| formula | theory | remark | Al-Br distance in the transition state (breaking bond) [Å] | magnitude of the transition state's imaginary frequency (rigid slab) [cm-1] | net Bader charge on the adsorbate in the transition state [e] | zero-point correction to the forward barrier [eV] |
|---|---|---|---|---|---|---|
| Al(CH₃CH(CH₂)CH₃)2Br* ⟶ Al(CH₃CH(CH₂)CH₃)2* + Br* over Al-terminated D023-ZrAl₃(110) | rev-vdW-DF2 | a lower path, on which other bonds change too, may exist | 2.94 | 22 | -0.93 | -0.01 |